When Zr5Al2C3 (space group R-3m) is calculated with optB88-vdW, the density of states N(E) averaged over approximately EF ± 0.2 eV is 0.288 states/eV per atom.

We ran DFT-PBE on W2GeSi3 (space group Cmmm) (remark: doubtful: it includes the strain energy of another functional's geometry) and found that its formation energy from the elements is -0.20 eV per atom.

We ran DFT-PBE on Sc2Os3Co2B4 (space group Pbam) and found that its net magnetic moment μ is 0.00 μB per atom.

When Fe2CuPt3Ni2 (space group Pmmm) is calculated with PET-OMat-S (machine-learned potential) (remark: not the ground state), the mean atomic volume is 13.2 A^3/atom.

We ran PET-OMAD-S (machine-learned potential) on PtInTl (space group F-43m) and found that its longitudinal acoustic velocity (polycrystalline average) is 2.994 km s⁻¹, its speed of sound (shear waves, polycrystal) is 1.228 km s⁻¹ and its θD from elastic constants is 146.6 K.

We ran DFT-PBE on Pb6SSe2Te3 (space group C2) (+0.8% biaxial strain parallel to (100)) and found that its mean atomic volume is 32.7 A^3/atom.

When CdHfAs2O8 (space group I-4m2) (-2.4% biaxial strain parallel to (001)) is calculated with HSE06@PBE, the theoretical band gap is 4.47 eV.

When TiIrSi2 (space group P4/mmm) is calculated with BLYP, the density of states N(E) averaged over approximately EF ± 0.2 eV is 0.551 states/eV per atom and the mean magnitude of the group velocity on the Fermi surface is 4.315 10⁵ m/s.

We ran DFT-PBE on Co2NiSi6 (space group P-3m1) (uniaxially strained by -1.2% along [0001]) and found that its density of states N(E) averaged over approximately EF ± 0.2 eV is 0.235 states/eV per atom, its elastic strain energy is 1.697 meV/atom and its σ_uniaxial (tensile > 0) is -3.071 GPa.

When Ba2PCl (space group R-3m) (uniaxially strained by +1.6% along [11-20]) is calculated with HSE06@PBE, the theoretical minimum direct band gap is 1.820 eV.

We ran vdW-DF on Ta4Co6RhCu (space group Cm) and found that its net magnetic moment μ is 0.17 μB per atom.

We ran PET-MAD-S 1.6+D3(BJ) (machine-learned potential) on In3GaO6 (space group R3) (applied [0001]–[11-20] shear of +1.12%) and found that its elastic strain energy is 0.319 meV/atom and its shear component of the stress tensor is 0.798 GPa.

When CoNiSi4 (space group C2/m) (uniaxially strained by +1.5% along [001]) is calculated with DFT-PBEsol, the density of states N(E) averaged over approximately EF ± 0.4 eV is 0.201 states/eV per atom.

When Hg2BrI (space group I4mm) ((110)-plane biaxial strain: +3%, cell clamped out of plane) is calculated with DFT-PBEsol, the mean NN distance is 2.656 Å, the shortest Br nearest-neighbour distance is 2.617 Å and the first-shell Br bond distance (max.) is 2.617 Å.

We ran rev-vdW-DF2 on SnMoO5 (space group P2_1/m) (+1.6% biaxial strain parallel to (001)) and found that its first-shell Mo bond distance (max.) is 2.051 Å and its out-of-plane strain ε⊥ for the (001) orientation is -1.419 %.

We ran PBE+D3(BJ) on 1T-PtTe2 and found that its density of states N(E) averaged over approximately EF ± 0.2 eV is 0.417 states/eV per atom, its isotropic shear modulus μ (Hill approximation) is 43.12 GPa, its VRH-averaged elastic modulus E is 108.5 GPa, its elastic stiffness constant C11 is 167.9 GPa, its elastic stiffness constant C12 is 54.53 GPa and its elastic stiffness constant C13 is 47.76 GPa.